Computed values

According to r2SCAN+rVV10, NaB(OH)4 in P21/c has a calculated 1L band gap of 5.54 eV. According to r2SCAN meta-GGA, the (01-12) surface of Sr2CaAg2Al7 in R-3m (outermost layer AgAl2, subsurface Sr) has a half the trace of the surface stress tensor (tensile positive) of 1.2 N/m.